Computed values

Within harmonic transition-state theory on optB88-vdW//rev-vdW-DF2, the reaction CH₃NCH* → CH₃N* + CH* on Al-terminated D0₂₃-ZrAl₃(110) (remark: the same calculation in rev-vdW-DF2 missed its lab check on barriers) is found to have a log10 of the forward rate constant in s⁻¹ (200 °C) of 4.2, a log10 of the forward rate constant in s⁻¹ (300 °C) of 5.7, a log10 of the forward rate constant in s⁻¹ (400 °C) of 6.7 and a log10 of the backward rate constant in s⁻¹ (300 °C, per site at unit coverages) of -1.7.
SiH₃CH₃* → CH₃* + SiH₃* on Cl-precovered, Si-terminated CoSi₂(111) (9.9 Cl/nm²) (slab cell with a surface area of 1.12 nm²) was studied in r2SCAN+rVV10//rev-vdW-DF2 (remark: the same calculation in rev-vdW-DF2 missed its lab check on clean surfaces' barriers; the surface itself rearranges; the layer has a lower arrangement that the search missed; may include a further rebuilding of the surface; no saddle, and the path may rise further), where its energy of the proposed path's top above the adsorbed reactant equals 3.51 eV.